hafnium zirconium oxide (HfZrO4) [P21], Hf-site Pd, atomically ordered alloy by DFT-r2SCAN (remark: the spin is unsure) -> local magnetic moment on the Pd atom in charge state -1, within its PAW sphere 0.62 Bohr magnetons, local magnetic moment on the Pd atom in charge state -3, within its PAW sphere 0.78 Bohr magnetons